Li-Mg-Al compound Li3Mg4Al2 (space group P-3m1) by r2SCAN → mass per unit volume 1.67 g/cm^3, energy relative to competing phases 17 meV/atom, crystal binding energy relative to isolated atoms 2.18 eV per atom, DOS at EF 0.20 per eV per atom
SbB3O6 (space group C2), wavelength: 546 by HSE06 → refractive index n at 546 nm from the HSE06 band structure 1.81, birefringence Δn (λ = 546 nm, HSE06 bands) 0.160
Cd2Si2As3P (space group C2) by r2SCAN+D4 → mean atomic volume 23.0 Å³/atom
Ho (space group P-6m2), spin polarisation off by r2SCAN (remark: 4f levels left out) → theoretical band gap 0.00 eV; vs measured: Ho (P63/mmc): band gap 0 eV (a metal, no gap)
Ni-Pd compound Ni3Pd2 (space group R-3m) by r2SCAN → mean atomic volume 12.6 Å³/atom
Sc4SbTe4 (space group C2/m) by r2SCAN+rVV10 → mean atomic volume 27.5 Å³/atom
MgSiAsP (space group I2_12_12_1), Li_i defect by a hydrogen-like model (on r2SCAN's band mass) (remark: a hydrogen-like estimate) → DD-RSH-CAM donor transition level below the conduction band minimum 0.04 eV, distance of the deepest charge transition level from the closer band edge, calculated with DD-RSH-CAM 0.04 eV
Fe-Pt compound Fe5Pt (space group Cmmm) by r2SCAN → mean atomic volume 12.5 Å³/atom
Zn5Se4S (space group I-4) by G0W0 from r2SCAN (with r2SCAN's spin-orbit coupling added) → theoretical minimum direct band gap (G0W0+SOC) 2.74 eV, theoretical difference between the direct and fundamental band gaps (G0W0+SOC) 0.00 eV
Cu-Ag-Au compound CuAgAu2 (space group P4/mmm), (101) facet by LDA → surface energy γ 1.41 J m-2
Tm-Lu-Os compound TmLuOs (space group Pnma) by r2SCAN → G 34 GPa, Young's modulus (Y) 91 GPa
Cu16Cd7MnSi8S32 (space group Cm) by HSE06 → mean atomic volume 19.4 Å³/atom
zirconium zinc oxide (Zr4ZnO2) (space group Cmcm) by r2SCAN → formation enthalpy -1.70 eV per atom
Ag2HgGeTeSe3 (space group Cm), (001) facet by the study of adsorption in HSE06 (starting from r2SCAN+rVV10's structures) → O adsorption energy (HSE06) 1.79 eV
χ-WCo3 by r2SCAN → maximum magnetic moment on an individual atom 1.13 μ_B, volume magnetization μ0M 0.00 T, magnitude of the spin polarisation of the Fermi-level density of states 0.00 %, FM stabilisation energy against the most favourable competing order -24 meV per magnetic atom
Lu2Si2O7 (space group C2/m), (110) surface by r2SCAN → electron affinity (semilocal DFT) 2.07 eV, ionization energy (IE) calculated with a semilocal XC functional 7.38 eV
CaSnO3 (space group Pnma) by r2SCAN+rVV10 → formation enthalpy -2.58 eV per atom
barium strontium lutetium oxide (Ba11Sr4LuO16) (space group I4/mmm) by r2SCAN0 → mass per unit volume 6.14 g/cm^3, energy relative to competing phases 71 meV/atom
L12 MgAg3, (111) facet by r2SCAN → work function Φ 4.29 eV
BiAl(BO3)2 (space group C2) by HSEsol → theoretical minimum direct band gap 5.99 eV, theoretical energy gap including spin-orbit interaction 5.25 eV, mass per unit volume 4.27 g/cm^3, energy relative to competing phases 52 meV/atom
Cd5In2Se8 (space group I-4m2) by r2SCAN+rVV10 → formation enthalpy -0.71 eV per atom
calcium tantalum molybdenum oxide (Ca2TaMoO6) (space group P2_1/m) by r2SCAN+U+rVV10 → magnetization M 0.00 μB/atom
indium zirconium nitride (InZr6N4) (space group Cmcm) by r2SCAN → mean atomic volume 14.9 Å³/atom
Gd-Hg compound GdHg5 (space group P-62m) by r2SCAN → average vacancy-set energy 0.24 eV